Simulation summary

| compound | symmetry | system | lab value | theory | remark | electron affinity χ [eV] |
|---|---|---|---|---|---|---|
| θ-alumina | - | (1 0 0)-oriented surface, d_slab = 11.6 Å | Al2O3 (phase not stated): electron affinity = 1.35 eV | PBE | - | 2.62 |
| antimony selenide | Pnma, orthorhombic | atomically thin sheet, number of layers: 1 | Sb2Se3 (Pnma): electron affinity = 4.15 eV | PBE+rVV10L | - | 4.40 |
| Janus PtSSe | P3m1 | sheet, 2 layers | - | LDA | doubtful | 5.59 |
| Zn3SSeTe | Cm, monoclinic | (0 1 0)-oriented surface, d_slab = 6.1 Å | - | LDA | - | 3.97 |
| GeSSe | P3m1, trigonal | atomically thin sheet, number of layers: 1 | - | HSE06 | doubtful | 5.68 |
| AgCuI2 | P2_1/m, monoclinic | atomically thin sheet, 2 ML | - | rSCAN | - | 3.41 |
| SnSiO4 | P-42_1m, tetragonal | (1 0 0)-oriented surface, d_slab = 9.1 Å | - | PBE+D3 | - | 5.70 |
| W2S3Se | Pm, monoclinic | atomically thin sheet, 2 ML | - | rev-vdW-DF2 | doubtful | 3.50 |